DFT results

trigonal AlBN2 (P3m1), -1.2% biaxial strain in the (0001) plane by HSE06@PBE -> calculated lowest direct bandgap 6.642 eV
Al2PAs (P3m1), +2% uniaxial strain along [0001] by HSE06@PBE -> calculated lowest direct bandgap 2.901 eV